Simulation summary

| Compound | Symmetry | System | measured | Functional | Remark | Result |
|---|---|---|---|---|---|---|
| CrTi2O6 | P4_2/mnm | - | - | r²SCAN+U+rVV10 | - | formation enthalpy -2.9 eV per atom |
| AgIO3 | P2_12_12_1 | - | AgIO3 (Pca21): band gap 3.4 eV (approximate value) | hybrid DFT (HSE06) | - | computed bandgap energy 4.1 eV |
| Tl2HfI6 | P2_1/c | - | - | hybrid DFT (HSE06) | - | computed bandgap energy 2.7 eV |
| Na2PtHgBi2 | I-42d | - | - | DFT (r2SCAN) | - | density 8.99 g/cc; signed distance to the hull of all other phases (positive above) 45 meV/atom; cohesive energy 2.45 eV per atom; density of states at the Fermi level 0.39 per eV per atom |
| Tl2PtSe2 | Pbam | - | - | r²SCAN+rVV10 | - | formation enthalpy -0.4 eV per atom |
| KRh2SbTe3 | Pm | - | - | DFT (r2SCAN) | - | density 5.73 g/cc; signed distance to the hull of all other phases (positive above) 164 meV/atom; cohesive energy 3.51 eV per atom; density of states at the Fermi level 0.50 per eV per atom |
| GdThO2N | P3m1 | - | - | r²SCAN+rVV10 | - | density 9.65 g/cc; signed distance to the hull of all other phases (positive above) 132 meV/atom; cohesive energy 7.41 eV per atom |
| Fe3Ni3Si2 | R3m | - | - | DFT (r2SCAN) | - | site magnetic moment (max.) 2.97 μB; net magnetization 0.00 T; Fermi-level spin polarization magnitude 0.0 %; energetic preference for ferromagnetism over the lowest-lying alternative ordering -4 meV per magnetic atom |
| Li2Ba2Ir2O9 | P-3m1 | - | - | DFT (r2SCAN) | - | site magnetic moment (max.) 1.08 μB; net magnetization 0.35 T |
| TlCl2 | I-42m | - | - | r²SCAN+rVV10 | - | formation enthalpy -1.0 eV per atom |
| K3ScV2O8 | P-3m1 | - | - | r²SCAN+rVV10 | - | density 3.12 g/cc; signed distance to the hull of all other phases (positive above) -34 meV/atom; cohesive energy 5.65 eV per atom |
| Li2MnSn | F-43m | - | - | DFT (r2SCAN) | - | formation enthalpy -0.3 eV per atom |
| NaSiBO4 | Pca2_1 | - | - | DD-r²SCANH | - | bandgap difference (lowest direct − fundamental, DD-r2SCANH) 0.05 eV |
| PtZn2In | Cmcm | - | - | DFT (r2SCAN) | - | shear elastic modulus 27 GPa; modulus of elasticity 72 GPa |
| HgC2O2N2 | Cmce | - | - | DFT (r2SCAN) | - | magnetic moment 0.0 μB/atom |
| La2ThGeSe3 | Cc | - | - | r²SCAN+rVV10 | - | computed bandgap energy 0.5 eV |
| Eu3Be3AsP2 | P-62m | - | - | DFT (r2SCAN) | - | site magnetic moment (max.) 6.91 μB; net magnetization 1.60 T; Fermi-level spin polarization magnitude 16 %; energetic preference for ferromagnetism over the lowest-lying alternative ordering 16 meV per magnetic atom |
| Sr2Co2O5 | Pbam | - | - | PBE+U | - | density 5.41 g/cc; density of states at the Fermi level 0.04 per eV per atom |
| Cr2O3(AsO4) | P1 | element: Li | - | r²SCAN+U | - | mean binding energy of lithium in the interstices 4.14 eV per atom; V_avg for Li intercalation 4.14 V; relative volume change on filling with lithium -2.6 %; moles of Li atoms taken up per mole of host formula units 1; energy of the Li-filled structure relative to competing phases 46 meV/atom |
| Ho4OsCu3 | Im-3m | - | - | DFT (r2SCAN) | 4f moments left out | magnetic moment 0.0 μB/atom |
| YIrPtAl2 | I4mm | - | - | DFT-PBE | - | formation enthalpy -1.0 eV per atom |
| Na2SnSe3 | P2_1/c | - | - | r²SCAN+rVV10 | - | magnetic moment 0.0 μB/atom |
| Cr2O3F | Cc | - | - | r²SCAN+U+rVV10 | - | density 4.79 g/cc; density of states at the Fermi level 0.229 per eV per atom |
| NiRh2IrAl4 | P4/mmm | - | - | DFT (r2SCAN) | - | formation enthalpy -1.0 eV per atom |